Formula & Case & Functional & Remark & Work function [eV] & Work-function difference, modified minus unmodified surface [eV] \\
\hline
rearranged form of bare C54-TiSi2(001), after adsorbing 15.3 H per nm² & 1.57 nm^2 surface supercell & r2SCAN+rVV10 & a rebuilt layer, which a real surface needn't reach & 4.21 & -0.30 \\